Computed values

clean ruthenium (0001) surface, reaction HfCpCl3 → C5H4Cl3Hf* + H* (by C-H scission; HfCpCl3 = trichloro(cyclopentadienyl)hafnium) at a full inhibitor layer of (dimethylamino)trimethylsilane (bound by SiMe3(NMe2) → SiC5H14N* + ½ H2; 1.9 per nm²), A = 1.57 nm² per cell by r2SCAN+rVV10 (remark: the inhibitors move aside, over an unknown barrier) -> Bader charge of the reacting Ru atom at the transition state 0.08 e, Bader charge of the reacting C atom at the transition state -0.35 e, Bader charge of the reacting H atom at the transition state -0.04 e